Computed values

formula	theory	remark	result
a-Fe–Ni–Hf (63 at.% Fe, 23 at.% Ni and 14 at.% Hf)	r2SCAN	a learned potential made the glass	material density 9.45 g cm⁻³
melt-quenched amorphous HfYAlOx (Hf:Y:Al = 57:30:13)	r2SCAN with HSE06's shift	a learned potential made the glass	calculated optical band gap (Tauc) 5.509 eV; refractive index at 633 nm 2.008